[r²SCAN] thortveitite-type scandium disilicate, +1.2% equibiaxial strain in (001): energy relative to the unstrained cell = 2.538 meV/atom, mean in-plane stress, positive in tension = 2.921 GPa
[PBEsol] ZrSi2CGe2 [Imm2, #44], +3% equibiaxial strain in (100) (remark: without LO-TO splitting): highest zone-center phonon frequency = 808 cm⁻¹
[HSE06] InVO2 [R-3m, #166]: calculated band gap = 0.0 eV
[PET-MAD-S 1.6 (machine-learned potential)] SnPb3Ge4 [P3m1]: formation energy = 0.2 eV per atom